HSE06 hybrid DFT predicts that the point defect Ni_Ga in GaN (net spin moment: 3 μB for charge 0, 2 μB for charge -1) (remark: such values missed their lab check) has an E(q = 0, Req of q = -1) − E(q = 0, Req of q = 0) of 0.54 eV, a S (q = 0, from the q = -1 geometry) of 8.6, a ħΩ (charge 0, 0/-1 configuration coordinate) of 56 meV, an E(q = -1, Req of q = 0) − E(q = -1, Req of q = -1) of 0.55 eV, a S (q = -1, from the q = 0 geometry) of 9.0 and a ħΩ (charge -1, 0/-1 configuration coordinate) of 55 meV. PBEsol ΔSCF on r2SCAN+rVV10 geometries predicts that an O atom (bonded to Mo, and to Mg of the surface; O-Mo 1.72 Å, O-surface Mg 2.13 Å) of intact adsorbed MoO2Cl2 on bare (100) face of MgO (coverage 0.71 × 10¹⁴ cm⁻²) (remark: not checked against measurements; a bond of the surface opens; less sure, as electrons probably drifted into a level that the hole pulls down) has an O 1s binding energy shift relative to O bonded to Mo in gas-phase MoO2Cl2 of -3.10 eV. HSE06 ΔSCF on r2SCAN+rVV10 geometries predicts that a Xe atom (no bond to the surface) of reacted XeF2 (split into Xe (with no bond to the surface) and 2 × F (on Si)) on Si(100)-(2×1) with every dimer capped by one OH and one H, the OH groups aligned on one side of the row (coverage 0.85 × 10¹⁴ cm⁻²) (remark: not checked against measurements; other products may be lower) has a xenon 3d5/2 core-electron binding energy shift (ΔCEBE) from Xe bonded to 2 F in gaseous XeF2 of -4.98 eV. harmonic transition-state theory on RPBE//rev-vdW-DF2 predicts that the reaction cyclo[CH(SiCl2)CHCHCHCH]* → (Cp)* + SiCl2* on Ru/Si-terminated CsCl-type RuSi(110) has a log10(kf/s⁻¹) at 200 °C of 4.1, a log10(kf/s⁻¹) at 300 °C of 5.7, a log10(kf/s⁻¹) at 400 °C of 6.8 and a log10 of the site-normalized backward rate constant in s⁻¹ at unit coverages, 300 °C of 6.1. r2SCAN meta-GGA gives NiAl (space group Pm-3m, No. 221) (tensile axis ∥ [100], all other σij = 0) an energy relative to the unstrained structure at 30% tensile strain of 181.2 meV/atom, an energy relative to the unstrained structure at 32.5% tensile strain of 213.3 meV/atom, an energy relative to the unstrained structure at 35% tensile strain of 250.4 meV/atom and an energy relative to the unstrained structure at 37.5% tensile strain of 292.2 meV/atom. optB88-vdW//r2SCAN+rVV10 gives the reaction MoCl5 → MoCl4* + Cl* at a full inhibitor layer of acetylacetone (enol) (bound by Hacac → C5H7O2* + H*; 2.6 per nm²), less one molecule per cell, on clean C54-TiSi2(001) (supercell area of 1.57 nm²) (remark: not checked against measurements; from a constrained structure, not a true saddle; the inhibitors move aside, over an unknown barrier; the slab has a lower form) an apparent activation energy relative to the separated reactants of -5.14 eV, an activation barrier relative to the adsorbed state of 0.22 eV and a transition-state destabilization by the inhibitor (positive if raised), inhibited minus uninhibited surface at their respective best sites of 1.66 eV. rev-vdW-DF2 gives the reaction Ti(NH2)I3* → Ti(NH2)I2* + I* on N/Ti-terminated TiN(100) (remark: this method puts whole depositions too far uphill) a reaction energy relative to isolated adsorbed species, without coadsorbate interactions of 0.68 eV. HSE06 hybrid DFT gives the point defect H_S in 1T-HfS2 (space group P-3m1, No. 164) a shortest H–Hf separation, defect charge +1 of 2.26 Å, a hydrogen displacement from the lattice site in the +1 charge state of 0.80 Å, a shortest H–Hf separation, defect charge 0 of 2.26 Å and a hydrogen displacement from the lattice site in the 0 charge state of 0.80 Å. r2SCAN on HSE06 geometries gives the (As_Si–Va_O) defect complex in quartz (SiO2) (space group P3_221, No. 154) (charge 0, spin 1/2, about C1 symmetry, nucleus: O with 2 Si at 1.62 Å, 1.62 Å from the atom with the most spin, the lower in isotropic coupling's size of 2 such) a quadrupolar coupling constant χ of oxygen-17 of -4.96 MHz and a net spin within the atom's Voronoi cell of 0.056 electrons. r2SCAN+rVV10 gives methoxo(methyl)bis(methylcyclopentadienyl)hafnium adsorbed on a full inhibitor layer of acetylacetone (enol) (bound by Hacac + NH2* → C5H7O2* + NH3; 3.4 per nm²) on amorphous Si3N4 with 4.3×10¹⁴ cm⁻² NH2 and 4.3×10¹⁴ cm⁻² NH (supercell area of 1.16 nm²) (remark: one patch of a glass that a learned potential made; the slab has a lower form) a nearest-neighbor distance from the molecule's H to inhibitor O of 2.40 Å, a precursor Hf height above the top non-hydrogen atom of the undisturbed layer of 2.8 Å and a net Bader charge of the adsorbed molecule of 0.00 e. r2SCAN ΔSCF gives the point defect Al_Zr in HfZrO4 (space group Pc, No. 7) (polar orthorhombic phase, Hf and Zr in alternate (001) planes, charge -1, atom: O with 1 Al at 2.04 Å, 2 Hf at 2.09 to 2.22 Å and 1 Zr at 2.37 Å, 2.0 Å from the defect) (remark: such values missed their lab check) an O 1s core-level shift relative to the same site in the perfect crystal of -0.48 eV, an O 1s core-level binding energy shift relative to the average over O sites in the perfect crystal of -0.26 eV, an O 1s initial-state CLS vs. the equivalent site in defect-free bulk of -0.53 eV and a screening contribution to the O 1s binding-energy shift with respect to the corresponding site in the pristine crystal of 0.05 eV. rev-vdW-DF2 gives iPr-amd adsorbed on Al-terminated θ-CuAl2(001) (iPr-amd: N,N'-diisopropylacetamidinate) a smallest bond length between N of the adsorbate and Al of the surface of 1.96 Å, a longest C-C bond length in the adsorbate of 1.53 Å and a maximum C-N bond length within the adsorbate of 1.49 Å. DFT-LDA predicts that Pbca ZrO2 doped with Ta on 12.5% of cation sites, charge-compensated by vacancies on 3.12% of cation sites (σ = 0, single SQS configuration, Zr27Ta4O64) (remark: not checked against measurements) has a calculated Eg (counting any defect levels) of 3.40 eV. optB88-vdW//rev-vdW-DF2 gives the reaction Ta((CH3)3CN)(N(CH3)2)3* → Ta((CH3)3CN)(CH3NCH2)(N(CH3)2)2* + H* on N-terminated ε-TaN(10-11) (remark: the same calculation in rev-vdW-DF2 missed its lab check) an activation energy from the adsorbed reactant of 0.38 eV and an apparent activation energy relative to the gas-phase reactant of -3.93 eV. r2SCAN with semicore states predicts that an In atom (bonded to 6 O at 2.16 to 2.32 Å) in non-crystalline In–Ga–Zn oxide with [In]:[Ga]:[Zn] = 4:1:1 (defect-free, melt-quenched sample 4) (remark: such values missed their lab check, which had only other elements; a learned potential made the glass) has a ¹¹⁵In NMR quadrupolar coupling parameter C_Q of -183 MHz. LAK on r2SCAN geometries predicts that an In atom (bonded to 5 O; 2.33 Å from the defect) at an O vacancy holding one H (charge +1; as H on metal; the missing O was bonded to 3 In; nearest metals In at 2.0 Å, In at 2.1 Å, In at 2.3 Å, Zn at 3.1 Å and In at 3.1 Å) in InGaZnO4 (amorphous) (remark: such values missed their lab check, which had only other elements; a learned potential made the glass) has a ¹¹⁵In NMR quadrupolar coupling parameter C_Q of 308 MHz. rev-vdW-DF2 predicts that CH3CH(CH3)NC(CH3)O on the (0001) surface of cobalt has a smallest bond length between O of the adsorbate and Co of the surface of 2.06 Å, a smallest bond length between N of the adsorbate and Co of the surface of 2.02 Å, a longest C-C bond length in the adsorbate of 1.53 Å, a C–O bond distance in the adsorbate of 1.32 Å and a maximum C-N bond length within the adsorbate of 1.48 Å. r2SCAN meta-GGA predicts that an O atom (bonded to 2 Ga and 1 Zn; 3.90 Å from the defect) at interstitial H (charge -1; as H on metal; nearest metals Ga at 1.5 Å, Ga at 2.0 Å, Ga at 3.2 Å, Zn at 3.3 Å and Ga at 3.6 Å) in amorphous Ga-Zn oxide (Ga:Zn = 5:1) (remark: not checked against measurements; a learned potential made the glass; usually not the lowest form at this charge; includes a lasting rearrangement of the glass; without the cell's charged background, about 0.2 eV higher per unit of positive charge; with the core hole its sign may differ) has an O 1s binding energy shift without final-state effects, relative to the O average in the defect-free film of 0.63 eV and an O 1s binding energy shift in the initial-state approximation, relative to the same atom without the defect of 0.28 eV. HSE06 on r2SCAN+rVV10 geometries gives an La_Hf + V_O complex at the (100)-plane 180° domain wall in Pca2₁ orthorhombic Hf0.5Zr0.5O2 (with the tetragonal pattern reversed and the polar layers in register, cations ordered in planes that alternate along c, charge +1, defect at (0, 0, 0) and (-0.25, -0.25, -0.25) of the non-polar parent's cell, 3-fold O site, one defect per 51 Å² of wall, wall moving with oxygen crossing the cation plane) (remark: not checked against measurements) a barrier to domain-wall motion in the defect-free reference, same wall area of 0.106 eV. harmonic transition-state theory on rev-vdW-DF2 predicts that CF3C(O)2CHC(CF3)O(ads) → CHC(CF3)O(ads) + CF3C(O)O(ads) on Ru(0001) (remark: this method missed its lab check on barriers) has a log10(kf/s⁻¹) at 200 °C of 7.9, a log10(kf/s⁻¹) at 300 °C of 8.9, a log10(kf/s⁻¹) at 400 °C of 9.6 and a log10 of the site-normalized backward rate constant in s⁻¹ at unit coverages, 300 °C of 0.7. r2SCAN meta-GGA gives chlorine substituted for silicon at the (114)[1-10] symmetrical tilt grain boundary in C11b-structured WSi2 (0.82 nm² per solute atom) (remark: not checked against measurements) a free-surface minus interface segregation energy per solute atom (Rice-Wang, negative = embrittling), with the most stable site on either fracture surface of -3.85 eV, a solute-induced change in work of separation, with the solute at its most stable site on either fracture surface of -0.76 J m⁻² and a solute segregation energy to the free surface of WSi2, substitutional bulk reference, most favourable site on either fracture surface (negative favours segregation) of -5.95 eV. HISS predicts that one added water molecule (whole or as two hydroxyls) in amorphous In-Ga oxide (In:Ga = 2:1) (at a site beside a void where it rests at charge 0 as two hydroxyls, with O bonded to Ga at 1.86 Å, In at 2.16 Å, and O bonded to Ga at 1.87 Å, In at 2.17 Å, Fermi level at the conduction band minimum, against water vapour) (remark: a learned potential made the glass; not checked against measurements, and a related check on crystals missed; without dispersion; one site in one model) has a charged-state formation energy (q = 0) of -0.93 eV. DFT (PBEsol) predicts that wurtzite Al0.75Sc0.25N with Si on 2.08% of the cation sites and C on 2.08% of the anion sites (stress-free, one quasi-random Al35Sc12SiCN47 cell, single domain) (remark: not checked against measurements) has a piezoelectric stress constant e33 of 2.44 C m⁻², a piezoelectric stress constant e31 of -0.76 C m⁻², a piezoelectric stress constant e15 of -0.27 C m⁻² and an effective piezoelectric stress coefficient e31,f of a clamped film of -2.17 C m⁻². rev-vdW-DF2//r2SCAN+rVV10 predicts that Mo(C6H6)2 adsorbed on monoclinic ZrO2(-111), hydroxylated (4.5 bridging OH per nm²) (supercell area of 1.33 nm²) (remark: not checked against measurements; a structure isn't fully relaxed) has an adsorption energy for molecular (undissociated) adsorption, negative if favourable of -0.74 eV.